formula & case & theory & remark & built-in voltage V$_{bi}$ (top minus bottom electron barrier, D = 0) [V] \\
\hline
a shorted capacitor of wurtzite Al0.67Sc0.33N (0001) between Ti-ended TiN(111) electrodes & 8 cation planes thick, ordered alloy with zigzag chains of the rarer cation, rock-salt TiN strained to fit the film, abrupt single-domain model, with Mo in place of the metal of the electrode's first plane at its top interface & TASK on r²SCAN+rVV10 geometries & not checked against measurements; the electrode is strained by up to 5.6%; an electrode reconstructed; such voltages were far off in lab checks, mostly with the wrong sign & 0.14 \\